{"compound": "C substituting for Si at the Σ3 (111)[1-10] symmetric tilt grain boundary in diamond-cubic Si", "system": "substituting on the most open Si site, charge 0, one solute atom per 1.16 nm²", "method": "r2SCAN", "remark": "not checked against measurements", "ΔE_seg (bulk Si substitutional reference, negative = exothermic segregation) [eV]": 0.20}
{"compound": "dimerized Ge(100)-(2×1) slab with one Ge–OH and one Ge–H bond per dimer (all Ge–OH on the same side of the row)", "system": "band of the C-C stretch of CH3 bonded to C (mixed with the N-C stretch of CH3 bonded to N; the highest in wavenumber of 3 such; one mode per cell) at the reacting site after the step O-H* + Hf(NEtMe)4 → O-Hf(NEtMe)3* + HNEtMe, in-plane cell area of 1.3 nm²", "method": "r2SCAN+rVV10", "remark": "not checked against measurements; the product may have lower forms", "per-cell infrared absorption intensity for light polarized normal to the surface [km/mol]": 1.7}